## ordered K₀.₅Na₀.₅H (P4/mmm, No. 123)
MS2 results
theoretical VBM–CBM gap: 2.98 eV